{"compound": "CdPbTe2", "space_group": "R3m", "method": "r2SCAN meta-GGA", "formation energy [eV per atom]": -0.41}
{"compound": "BeCl₄Cu₂", "space_group": "No. 121", "system": "under 4 GPa pressure", "method": "HSE06 hybrid DFT", "calculated smallest direct gap [eV]": 4.154}